First-principles data

Compound  System  Method  Ir-F bond length in the transition state (breaking bond) [Å]  abs(ν$_{imag}$) at the TS, rigid slab [cm^-1]  Bader charge on the adsorbate in the transition state (net) [e]  Zero-point energy correction to the forward activation energy [eV]
surface reaction IrF$_{6}$_ads → IrF$_{5}$_ads + F_ads on Ir(211) with 6.4 × 10¹⁴ cm⁻² of preadsorbed CH$_{3}$  lateral cell area: 1.09 nm²  rev-vdW-DF2  2.43  133  -1.59  -0.02